Computed values

crystal, space group, system, theory, result
Ag-Au compound AgAu2, "P-3m1, #164", (10-10) face, r²SCAN, γ_surf 1.01 J/m2
Li4Sr2YAlSiN6, "Cm, #8", -, r²SCAN, B0 98 GPa